## clean (110) surface of W, reaction Co(C5H5)(CO)* → Co(C5H5)* + CO* (further dissociation; following CoCp(CO)2 → Co(C5H5)(CO)* + CO*; the grafted Co is bonded to four W of the surface), surface supercell of 1.13 nm²
r²SCAN+rVV10 results
zero-point correction to the activation barrier: -0.02 eV
zero-point correction to the reaction energy: -0.01 eV

## amorphous In-Ga-Zn oxide (In:Ga:Zn = 3:2:1), Zn atom (bonded to 4 O; 2.47 Å from the defect) at interstitial H (charge -1; as a hydroxyl; nearest metals Zn at 2.2 Å, Zn at 2.4 Å, Zn at 2.5 Å, In at 3.0 Å and In at 3.1 Å)
r²SCAN results
remark: not checked against measurements; a learned potential made the glass; the structure isn't a minimum in HSE06; it may ionize in a larger cell; metals trap two of the electrons, and in HSE06 such forms are almost never as stable as charge +1; without the cell's charged background, about 0.2 eV higher per unit of positive charge; with the core hole its sign may differ
initial-state Zn 1s binding-energy shift (relative to its element's mean in the defect-free film): -0.04 eV
initial-state Zn 1s binding-energy shift (relative to the same atom without the defect): 0.10 eV

## 4H-silicon carbide, B(Si)–Be(Si), 4H polytype, charge 0, spin 1/2, on the hexagonal site of Si and the hexagonal site of Si, about C1 symmetry, nucleus: Si with 4 C at 1.86 to 1.93 Å, 1.86 Å from the atom with the most spin
DD-PBE0 on HSE06 geometries results
remark: the cell is far too small for this state
net spin on the atom (in its Voronoi cell): 0.002 electrons

## GaN(10-10) passivated by one OH on each outermost Ga and one H on each outermost N, with 4.1 HF per nm² adsorbed, removal of one surface atom as GaF3(g), cell area 0.99 nm²
r²SCAN+rVV10 results
remark: not checked against measurements; a rebuilt layer, which a real surface needn't reach; an upper bound
removal energy (at the easiest site found, with any ligands taken from the surface): 6.28 eV